Calculated properties

Task: estimate the GGA-PBEsol result for Sn6SiGe3 in Imm2, orthorhombic.
Answer: formation enthalpy 0.1 eV atom⁻¹

Q: What does GGA-PBEsol give for CuIr3In8 in Pm-3m, cubic?
A: The formation enthalpy is -0.1 eV atom⁻¹.

Q: What does PET-OMat-S (machine-learned potential) give for Sn6Si5C in Cm, monoclinic?
A: The formation enthalpy is 0.3 eV atom⁻¹.

Q: What does r²SCAN give for ZrCoZn in P-62m, hexagonal (remark: doubtful: the cells may be in different spin or electronic states, so their differences needn't come from the stated change)?
A: The formation enthalpy is -0.2 eV atom⁻¹.